We ran hybrid DFT (HSE06) on substitutional Ge next to substitutional O in carbon (Fd$\bar{3}$m, No. 227) (charge +1, spin 1/2, about Cs symmetry, nucleus: C with 3 C at 1.48 to 1.50 Å, with the most spin) and found that its isotropic HFCC for ¹³C is 138 MHz, its dipolar ¹³C hyperfine coupling constant T (A∥ = a$_{iso}$ + 2T) is 77.2 MHz, its local spin population from Voronoi analysis is 0.662 electrons, its integrated s spin density inside the atomic PAW sphere is 0.033 electrons and its p-projected spin magnetization within the atom's PAW sphere is 0.421 electrons. When Mg on Si's site next to N on C's site in 4H-SiC (P63mc) (4H polytype, charge 0, spin 1/2, on the hexagonal site of C and the quasi-cubic site of Si, about C1 symmetry, nucleus: C with 3 Si at 1.82 to 1.83 Å and 1 Mg at 2.08 Å, 3.4 Å from the atom with the most spin) is calculated with r2SCAN on HSE06 geometries (remark: in a test radical the isotropic part was over 25% off the all-electron value), the isotropic HFCC for ¹³C is 9.20 MHz and the dipolar ¹³C hyperfine coupling constant T (A∥ = a$_{iso}$ + 2T) is 5.22 MHz.